DFT results

HSE06 gives SeZr<sub>2</sub> in P6<sub>3</sub>/mmc, No. 194 (+0.5% biaxial strain in the (11-20) plane) a lowest optical-branch frequency at the BZ center (negative for an imaginary mode) of 85.22 cm-1. HSE06 predicts that Ni<sub>2</sub>ReTi<sub>3</sub> in P4/mmm, No. 123 (+3% uniaxial strain along [100]) has an electronic DOS in a window of about ±0.2 eV centered on the Fermi energy of 0.690 states/eV per atom, an E<sub>strain</sub> of 9.106 meV atom⁻¹ and a uniaxial tensile stress (negative in compression) of 6.864 GPa. PET-OMat-S (machine-learned potential) gives InPt<sub>5</sub> in P-62m, No. 189 (+0.8% biaxial strain in the (0001) plane) a cell volume per atom of 16.5 Å^3/atom. rMS-RPBEl gives CaCuNiP<sub>2</sub> in I-4m2, No. 119 a formation energy of -0.66 eV atom⁻¹.